Simulation summary

Task: estimate the DFT (r2SCAN) result for Ca6PbO8 (Fm-3m).
Answer: ΔE_f -2.79 eV atom⁻¹

Task: estimate the DFT (r2SCAN) result for CrRuRhGe (F-43m).
Answer: ΔE_f -0.30 eV atom⁻¹

Q: What does DFT (r2SCAN) give for In₁₀NiS₁₀ (Pbam)?
A: The ΔE_f is -0.63 eV atom⁻¹.

Q: What does DFT (r2SCAN) give for Ni₄MgAs₂ (P4₂/mnm)?
A: The ΔE_f is -0.32 eV atom⁻¹.

Task: estimate the DFT (r2SCAN) result for Zr2TiPd3 (Imma).
Answer: ΔE_f -0.57 eV atom⁻¹

Task: estimate the DFT (r2SCAN) result for GaRaSiH (P3m1).
Answer: ΔE_f -0.43 eV atom⁻¹

Q: What does DFT (r2SCAN) give for La2ScSi2 (P4/mbm)?
A: The ΔE_f is -0.75 eV atom⁻¹.

Q: What does DFT (r2SCAN) give for Co2Ni8Zn (C2/m)?
A: The ΔE_f is -0.04 eV atom⁻¹.